Computed values

PBEsol predicts that TiFeCoSi in I-4m2 has an electronic DOS in a window of about ±0.4 eV centered on the Fermi energy of 0.561 states/eV per atom, a spin polarisation in the vicinity of the Fermi level of 61.12 % and a maximum atom-resolved spin moment of 0.584 μ_B. r²SCAN predicts that Ca4AgAu3P4 in Imm2 has an electronic DOS in a window of about ±0.4 eV centered on the Fermi energy of 0.138 states/eV per atom, a maximum zone-centre vibrational frequency of the computational cell of 323.7 cm-1 and an excess enthalpy over a mechanical mixture of P63/mmc CaAuP and P63/mmc CaAgP of 2.904 meV/atom. PBEsol predicts that V3C2N in C2/m (remark: doubtful: it relaxed to a cell whose proportions differ from the given one's by over 8%) has an electronic DOS in a window of about ±0.4 eV centered on the Fermi energy of 0.608 states/eV per atom and a maximum zone-centre vibrational frequency of the computational cell of 734.2 cm-1. sX-LDA predicts that PbTe2 in I4/mcm has an electronic DOS in a window of about ±0.4 eV centered on the Fermi energy of 0.101 states/eV per atom. PBEsol predicts that L12 Pt3Co has an electronic DOS in a window of about ±0.4 eV centered on the Fermi energy of 1.329 states/eV per atom, a spin polarisation in the vicinity of the Fermi level of -42.95 %, a maximum zone-centre vibrational frequency of the computational cell of 229.2 cm-1 and a maximum atom-resolved spin moment of 1.936 μ_B. When it is measured, the ordered moment is 1.64 μB (Cu3Au type, for Co, atomically ordered). r²SCAN predicts that HfNbTa2Ge2 in Cmcm (at 5 GPa) has an electronic DOS in a window of about ±0.4 eV centered on the Fermi energy of 0.396 states/eV per atom. r²SCAN gives Re2NiSn3 in Cmmm an electronic DOS in a window of about ±0.4 eV centered on the Fermi energy of 0.478 states/eV per atom and a maximum zone-centre vibrational frequency of the computational cell of 221.4 cm-1. r2SCAN+SOC gives L10 ZnPt an electronic DOS in a window of about ±0.4 eV centered on the Fermi energy of 0.211 states/eV per atom. PBEsol predicts that Ag4Ni in C2/m has an electronic DOS in a window of about ±0.4 eV centered on the Fermi energy of 0.624 states/eV per atom and a maximum zone-centre vibrational frequency of the computational cell of 235.8 cm-1. r2SCAN+D3(BJ)-ATM gives Nb2Se in P4/nmm an electronic DOS in a window of about ±0.4 eV centered on the Fermi energy of 0.545 states/eV per atom. HSE06 predicts that TiMoSi in Ima2 has an electronic DOS in a window of about ±0.4 eV centered on the Fermi energy of 0.507 states/eV per atom, a polycrystalline shear modulus in the Voigt-Reuss-Hill approximation of 115.7 GPa, an aggregate Young's modulus Y (VRH) of 293.1 GPa, a maximum zone-centre vibrational frequency of the computational cell of 478.8 cm-1, an excess enthalpy over a mechanical mixture of I4/mcm Ti2Si and I4/mcm Mo2Si of -66.36 meV/atom and a VRH Poisson's ratio of 0.267. r²SCAN predicts that Fe8Ga2AlZn in P-1 has an electronic DOS in a window of about ±0.4 eV centered on the Fermi energy of 0.325 states/eV per atom, a spin polarisation in the vicinity of the Fermi level of -5.65 %, a maximum zone-centre vibrational frequency of the computational cell of 360.7 cm-1, a maximum atom-resolved spin moment of 2.603 μ_B and an excess enthalpy over a mechanical mixture of C2/m Fe4GaAl and C2/m Fe4GaZn of -7.077 meV/atom. r²SCAN predicts that Ta2VPd9 in P-3m1 has an electronic DOS in a window of about ±0.4 eV centered on the Fermi energy of 0.717 states/eV per atom, a spin polarisation in the vicinity of the Fermi level of 34.42 %, a maximum zone-centre vibrational frequency of the computational cell of 222.5 cm-1, a maximum atom-resolved spin moment of 2.511 μ_B and an excess enthalpy over a mechanical mixture of Pm-3m VPd3 and Pm-3m TaPd3 of -91.41 meV/atom. r²SCAN predicts that In5AlN3As3 in P3m1 has an electronic DOS in a window of about ±0.4 eV centered on the Fermi energy of 0.089 states/eV per atom. HSE12s gives ZrTa2C in C2/m an electronic DOS in a window of about ±0.4 eV centered on the Fermi energy of 0.421 states/eV per atom. sX-LDA predicts that Cd4S2TeSe in I-4m2 has an electronic DOS in a window of about ±0.4 eV centered on the Fermi energy of 0.173 states/eV per atom. r2SCAN+rVV10 predicts that TiFe3CoAu in R3m (remark: doubtful) has an electronic DOS in a window of about ±0.4 eV centered on the Fermi energy of 0.683 states/eV per atom, a spin polarisation in the vicinity of the Fermi level of -52.75 %, a maximum atom-resolved spin moment of 2.703 μ_B and an excess enthalpy over a mechanical mixture of F-43m TiCo4Au and F-43m TiFe4Au of -26.58 meV/atom. r2SCAN+rVV10 predicts that HfSi6C2Ge5 in R3m has an electronic DOS in a window of about ±0.4 eV centered on the Fermi energy of 0.116 states/eV per atom. GAM predicts that Zr4PbGe in Imma has an electronic DOS in a window of about ±0.4 eV centered on the Fermi energy of 0.793 states/eV per atom. r²SCAN predicts that IrPt5 in P4/mmm has an electronic DOS in a window of about ±0.4 eV centered on the Fermi energy of 1.371 states/eV per atom and a maximum zone-centre vibrational frequency of the computational cell of 190.0 cm-1. PBEsol predicts that B1 InN has an electronic DOS in a window of about ±0.4 eV centered on the Fermi energy of 0.143 states/eV per atom and a maximum zone-centre vibrational frequency of the computational cell of 479.0 cm-1. MS2 predicts that La3Cd2Sn2 in Immm has an electronic DOS in a window of about ±0.4 eV centered on the Fermi energy of 0.861 states/eV per atom. PBEsol+SOC gives ordered Sn0.25Ge1.75C in P3m1 (uniaxial ε_[11-20] = +1%, ε⊥ = 0) an electronic DOS in a window of about ±0.4 eV centered on the Fermi energy of 0.157 states/eV per atom. rev-vdW-DF2 predicts that Ti3V3Mo2WCo3 in Imm2 has an electronic DOS in a window of about ±0.4 eV centered on the Fermi energy of 0.832 states/eV per atom.